DFT results

PBEsol predicts that the (001) surface plane of body-centered tetragonal In (9.1 Å film) (remark: doubtful: it includes the strain energy of another functional's geometry) has a surface energy γ of 0.56 J/m^2. In experiments on In (I4/mmm), the mean surface energy is 0.6 J/m².

r2SCAN+rVV10 gives a sheet of GeSb2Te4 (space group #160) (1 layer) (remark: doubtful) a conduction band minimum below the vacuum level of 4.72 eV.

r²SCAN predicts that the (11-20) surface plane of InAl2BSb4 (space group #160) (10.5 Å film) has a conduction band minimum below the vacuum level of 4.19 eV.

PBEsol gives zinc-site yttrium in ZnO (1 in 18) a lattice parameter along the a axis of 3.277 Å, a cell parameter along the c axis of 5.252 Å, a mean dopant-site bond length (CN = 4) of 2.133 Å and an atomic volume change ΔΩ/Ω_0 of 2.976 %.

PBE+D3(BJ) gives the (100) surface of LaTeF (space group P4/nmm) (10.6 Å film) a computed E_gap of 1.29 eV.

rev-vdW-DF2 gives a sheet of CdPbO2 (space group #99) (2 layers) (remark: doubtful) an ionization energy of 4.00 eV.

AM05 predicts that the (001) surface plane of Si (4.1 Å film, hydrogen-capped) has a computed E_gap of 2.10 eV. Experimentally, bulk Si (Fd-3m) has a band gap of 1.11 eV (indirect).

PBEsol predicts that oxygen-site fluorine (site 5 of 5) in Al2GeSiO7 (space group #8) (14.3% F) has a net spin magnetic moment per cell of 1 μ_B.